HgCu15NdSr39O64 (P1, triclinic) | r2SCAN+U (remark: 4f moments left out) | net magnetic moment: 0.00 μB/atom
PbAl7Ga7CdAs16 (C2, monoclinic) | HSE06 | calculated band gap: 0.94 eV
Pt2Ni3 (P-1, triclinic), neutral V_Pt, Pt-rich | r2SCAN | formation energy: 1.42 eV
otavite (CdCO3) (R-3c) | r2SCAN | formation energy: -1.51 eV/atom; vs experiment: formation enthalpy -750.6 kJ/mol